| Formula | System | Method | Remark | Segregation energy at the most stable site, relative to a substitutional site in bulk IrAl (negative = favorable segregation) [eV] |
|---|---|---|---|---|
| Al substituting for Ir at the Σ5 (310)[001] symmetric tilt grain boundary in CsCl-type IrAl | one antisite atom per 0.85 nm² | DFT-PBEsol | not checked against measurements | -1.66 |